DFT results

| Crystal | Space group | System | Method | Remark | Result |
|---|---|---|---|---|---|
| TMGa precursor adsorbed on a bare (100)-oriented ZrN substrate | - | coverage 0.73 per nm², intact | vdW-DF2 | the same calculation in r2SCAN+rVV10 missed its lab check | adsorption energy, defined as E(adsorbate/surface) − E(surface) − E(free adsorbate) -1.06 eV |
| amorphous mixed oxide of indium, gallium and zinc in the atomic proportions 2:1:3 | - | O atom (bonded to 2 In and 2 Zn; 3.74 Å from the defect) at interstitial H (charge -1; as a hydroxyl; nearest metals Zn at 2.4 Å, Ga at 2.5 Å, Ga at 2.5 Å, Ga at 2.6 Å and Zn at 3.3 Å) | HSE06 on r²SCAN geometries | such values missed their lab check; a learned potential made the glass; metals trap two of the electrons, and in HSE06 such forms are almost never as stable as charge +1; includes a lasting rearrangement of the glass | C_Q(¹⁷O) -3.63 MHz |
| antiparallel bilayer of CdI2-type ZnCl2 on HfS2 sliding from AbC AcB to AbC BaC stacking | - | sites lettered from the bottom, anions in capitals, strained to a common lattice | optB86b-vdW | not checked against measurements; this method probably binds layers somewhat too strongly | interlayer binding energy per area in AbC AcB stacking 18.77 meV/Å^2; interlayer sliding energy barrier E_b from AbC AcB stacking order 15.22 meV per unit cell; area-normalized sliding barrier from AbC AcB stacking 1.368 meV/Å^2; interlayer sliding energy barrier E_b from AbC BaC stacking order 7.48 meV per unit cell |
| amorphous In-Ga-Zn oxide (In:Ga:Zn = 1:3:6) | - | O atom (bonded to 1 Ga and 2 Zn; 3.26 Å from the defect) at an O vacancy holding two H (charge 0; as two H on metals; the missing O was bonded to 4 Zn; nearest metals Zn at 1.8 Å, Zn at 2.1 Å, Zn at 2.4 Å, Zn at 2.8 Å and Ga at 3.4 Å) | r²SCAN | such values missed their lab check; a learned potential made the glass | C_Q(¹⁷O) 5.05 MHz; asymmetry parameter of the nuclear quadrupole interaction 0.25 |
| quartz (SiO2) | P3221 | F_{O}–Mg_{Si} complex, net spin 1 μB at charge +2 and 0 μB at charge +1 | DD-r²SCAN | it has rearranged away from the named sites; such barriers missed their lab check, and real ones can be far lower | classical h⁺ capture barrier (CCD curve crossing, q_initial = +1) 0.07 eV; Marcus-theory energy barrier to hole capture, initial charge +1 0.05 eV |
| rutile GeO2 | - | N_{O}–H_{i} complex, charge +1, Cs symmetry, local vibrational mode: the 3rd highest of 3, a bend or wag of H across its bond to O | r²SCAN | - | ¹⁶O → ¹⁸O isotope shift of the harmonic frequency for an O atom 0.99 Å from the defect H atom -4.0 1/cm |
| monoclinic HfO2 | P21/c | Mg on Hf's site next to Nb on Hf's site, charge -2, spin 1/2, about C1 symmetry, nucleus: Nb with 7 O at 1.92 to 2.31 Å, part of the defect and with the most spin | PBEsol on HSE06 geometries | - | net spin within the atom's Voronoi cell 0.684 electrons |
| Ba(C3H3O4)(H2O)8⁺ (aq) | - | capped square antiprismatic, singlet, ligand bound by 1 carboxyl O, protonated at carboxyl O; ligand, in any protonation state: malonate | B3LYP-D4/C-PCM with no outer waters | - | bond length r(Ba–O) to the ligand's carboxyl group 2.787 Å; min. Ba–water bond length 2.828 Å; d_max(Ba–OH2) 2.941 Å |
| O diffusion along the Σ13 (431)[-111] symmetric tilt grain boundary in fcc Cu | - | - | r²SCAN | this method missed its lab check | Q = E_f + E_m along [-111] (E_f = 0 if no defect must form) 0.62 eV; Q = E_f + E_m along [2-57] (E_f = 0 if no defect must form) 1.02 eV; minimum activation energy over directions, referenced to bulk diffusion 0.02 eV; minimum Q_gb plus segregation energy, relative to lattice diffusion -1.19 eV |
| CoAl | Pm-3m | Ar migration by the interstitial mechanism, at the highest saddle for diffusion in three dimensions, Ar next to 3 Co and 2 Al | r²SCAN | run without spin, though r2SCAN would give the crystal moments | d_min(Ar-Co) 1.95 Å; d_min(Ar-Al) 2.09 Å; Ar offset from the nearest ideal Co position 1.36 Å; argon hopping distance 1.20 Å |
| H-terminated Si(100)-(2×1) with one H per dimer atom | - | reaction Si-H* + Ta(NMe2)5 → Si-NMe2* + TaH(NMe2)4 (ligand's swap with surface hydrogen), 1.18 nm² cell | r²SCAN+rVV10 | its k-points omit Γ, so the gap may be too wide | vacuum-referenced LUMO level of the slab after the step and desorption of any gaseous product -3.29 eV |
| beta-Ga2O3 | C2/m | point defect Mo_{Ga}, on the Ga site with 4 O neighbours at a mean 1.84 Å, net spin 0 μB at charge +3 and 1 μB at charge +2, in a metastable form at charge +2 | HSE | - | (+3/+2) triple donor level above the valence band 1.74 eV; (+3/+2) triple donor level below the conduction band 2.47 eV |
| amorphous gallium zinc oxide with an atomic Ga:Zn ratio of 1:2 | - | O atom (of those within 4 Å) whose 1s level changes most at interstitial H (charge -1) | HSE06 ΔSCF on r²SCAN geometries | not checked against measurements; a learned potential made the glass; some sites include a lasting rearrangement of the glass; most sites probably have a lower form | O 1s binding energy shift scatter (1σ, 29 sites) 0.45 eV |
| IrH(PF3)3 + Si2H6 → IrH(SiH3)2(PF3)3 (gas phase, oxidative addition) | - | - | ωB97X-D3(BJ) | - | internuclear distance R(Si–Si) of the broken bond in the product structure 3.07 Å; Mayer bond index of the former Si–Si bond in the product 0.17; Ir-Si bond distance in the product (shorter new bond) 2.42 Å; Ir-Si Mayer bond order of the shorter new bond in the product 0.71; interatomic distance of the longer new Ir-Si bond in the product 2.43 Å; product Ir-Si Mayer bond order, longer of the new bonds 0.77 |
| cubic Rh | Fm-3m | brittle cleavage along a (111) sheet of Fe solutes occupying Rh lattice sites, 4.0 Fe per nm² or 1 per 4 primitive cells of the plane, neutral cell, cut between atomic planes 2.19 Å apart, with Fe on the relaxed surface after cleaving | r²SCAN | r2SCAN probably overstates the clean faces' magnetism | E_vac − E_F (of the face with Fe) 4.98 eV |
| interstitial H near the interface of amorphous Al2O3 on ZnO(11-20) | - | 4.2 Å into the amorphous Al2O3 from interface 2, bonded to 1 O at charge +1, bonded to 1 Al at charge -1 | HISS | one site in one model; one charge is only metastable; includes a wider rearrangement of the stack; not converged with the cell's size; the same calculation in HSE06 missed its lab check | (+1/-1) charge transition level above the VBM of ZnO 4.30 eV |
| supported Re_5 cluster on a single layer of WS2 | - | lowest form found, unreacted with the surface | GGA-PBEsol | the same calculation in r2SCAN+rVV10 missed its lab check | energy per atom relative to the bulk metal 3.46 eV; E_b = (E_slab + n E_atom − E_cluster/slab)/n 5.32 eV |
| Pd adatom on Au(111) | - | - | transition-state theory on r²SCAN+rVV10 | this method missed its lab check on barriers; only a scale, as the barrier is under 3 kT | hopping rate per path in the easiest direction at 250 °C 1.4e+11 s⁻¹; hopping rate per path in the easiest direction at 400 °C 2.6e+11 s⁻¹ |
| cluster of 3 Cu atoms on the 2×1-reconstructed Ge(100) surface with one H adsorbed on each dimer atom | - | - | r²SCAN+rVV10 | this method missed its lab check; reactions weren't searched for, so a lower one may exist | relative energy of the surface-bond-cleaving geometry versus the lowest-lying intact geometry -1.16 eV |
| the aqueous oxidation of the Ga-P bond of Ga(OH)2(H2O)-PH2 (a cluster model of GaP) by H2O2 | - | no further explicit waters, etchant at 1 mol/L, multistep oxidation | ωB97M-V/C-PCM//B3LYP-D4 | this method missed its lab check; B3LYP-D4 and ωB97M-V disagree, so the saddle may be misplaced; probably too high, as this functional overestimates saddles with a long O-O bond; the metal has fewer neighbors than in many solids, so may react far more easily than its film; the metal may hold too few waters; ωB97M-V's barriers on metals are below measured ones | Δ‡G at 25 °C (greatest increase from the reactants or any preceding local minimum) 93.2 kJ/mol; log10(k_Eyring/s⁻¹) per bond at 25 °C with 1 mol/L etchant -3.5 |
| cubic Mo3Al | Pm-3n | freestanding [111]-oriented nanowire, 0.74 nm in diameter,, 24 atoms per repeat, as Al6Mo18 | r²SCAN | not checked against measurements; magnetic here, unlike the bulk, perhaps spuriously | excess energy with respect to bulk at 0 K 1.563 eV/atom; excess energy per unit nominal surface area at 0 K 3.04 J m⁻² |
| 4H-SiC substrate with its polar faces covered by nitrided SiO2 | - | Si atom (bonded to 1 H at 1.80 Å and 3 C at 1.81 Å; bonded to the added H; 3.8 Å into the 4H-SiC from the interface at the Si face (0001) of 4H-SiC) at interstitial H (charge +1; 2.0 Å into the 4H-SiC from the interface at the Si face (0001) of 4H-SiC) in a stack | r²SCAN ΔSCF on HSE06 geometries | atoms' shifts narrowly missed their lab check; one small model of the interface; the frozen core made Si's shifts 12% too large in test molecules | Si 2p core-level shift relative to the mean binding energy inside defect-free 4H-SiC 1.22 eV |
| (0001) face of hexagonal La2O3, initially bare, after each of 3.3 O per nm² is replaced by 2 F | - | 1.20 nm² cell | r²SCAN+rVV10 | a rebuilt layer, which a real surface needn't reach | mean net atomic charge (Bader) before modification, surface La that gains 3 added F neighbors 2.09 e; mean Bader charge of surface La bonded to 3 added F, after modification 2.17 e; ⟨d(La–O)⟩ of the intact back bonds before modification for surface La bonded to 3 of the added F atoms 2.604 Å; d_bb(La–O), mean over intact back bonds, after modification, surface La bonded to 3 added F 2.364 Å |
| amorphous mixed oxide of indium, gallium and zinc in the atomic proportions 5:1:3 | - | Ga atom (bonded to 4 O; 2.78 Å from the defect) at interstitial H (charge -1; as a hydroxyl; nearest metals Zn at 2.3 Å, Zn at 2.4 Å, In at 2.5 Å, Zn at 2.7 Å and Ga at 2.8 Å) | r²SCAN | not checked against measurements; a learned potential made the glass; the structure isn't a minimum in HSE06; it may ionize in a larger cell; metals trap two of the electrons, and in HSE06 such forms are almost never as stable as charge +1; includes a lasting rearrangement of the glass; without the cell's charged background, about 0.2 eV higher per unit of positive charge; with the core hole its sign may differ | initial-state Ga 1s binding energy relative to the average for gallium in the defect-free film 0.03 eV; change in the atom's initial-state Ga 1s binding energy on introducing the defect -0.14 eV |